HSE06-D3(BJ)//r²SCAN+rVV10 predicts that the etch step (*Si)2(*SiH)Si(CH3) + HCl(g) → (*Si)2SiCl(CH3) + *SiH2 (HCl breaking the Si-Si dimer bond) on Si(100)-(2×1), with one H on each dimer atom (1.18 nm² cell) (remark: its k-points omit Γ, so the gap may be too wide) has a theoretical gap between the highest occupied and lowest unoccupied levels of the thin slab before reaction, including surface states of 2.11 eV, a vacuum-referenced highest occupied eigenvalue of the slab prior to the step of -5.35 eV, a LUMO level of the slab before the etch step (E_vac = 0) of -3.24 eV, a theoretical energy gap E_g of the thin slab with its surface states at the transition state of 2.16 eV and a theoretical E_g of the thin slab with adsorbed products, surface states included of 2.16 eV. r2SCAN meta-GGA gives a Ga atom (neighbours O at 1.84, 1.86, 1.87 and 1.89 Å; nearest metal Ga at 3.07 Å; 6.39 Å from the defect) at an O vacancy holding one H (charge 0; as H on metal; the missing O was bonded to 1 In and 2 Zn; nearest metals Zn at 1.9 Å, In at 2.4 Å, Zn at 2.9 Å, Ga at 3.1 Å and Ga at 3.4 Å) in amorphous InGaZnO4 with a low mass density of 5.24 g cm⁻³ (remark: a learned potential made the glass; the structure isn't a minimum in HSE06; this form is never the stable one in HSE06) an integrated s spin density within the atom's PAW sphere of 0.002 electrons, an α minus β p-electron population in the atom's PAW sphere of 0.001 electrons and a d contribution to the atomic spin moment inside the PAW sphere of 0.001 electrons. detailed balance with unit sticking on r²SCAN+rVV10//rev-vdW-DF2 gives atomic Cl adsorbed on Si-terminated TaSi2(10-12) (remark: the same calculation in rev-vdW-DF2 missed its lab check on binding energies) a log₁₀ of the desorption rate coefficient in s⁻¹ at 200 °C of -24.7, a log₁₀ of the desorption rate coefficient in s⁻¹ at 300 °C of -17.9 and a log₁₀ of the desorption rate coefficient in s⁻¹ at 400 °C of -13.1. rev-vdW-DF2 gives the reaction CH2* + O* → CH* + OH* on Ru(0001) a carbon-hydrogen distance in the activated complex (bond being broken) of 1.53 angstrom, a d(H–O) at the transition state for the incipient bond of 1.33 angstrom, a modulus of the imaginary harmonic frequency of the transition structure on a rigid slab of 1510 1/cm, a Bader charge on the adsorbate in the transition state (net) of -1.12 e and a ΔZPE‡ (forward) of -0.11 eV.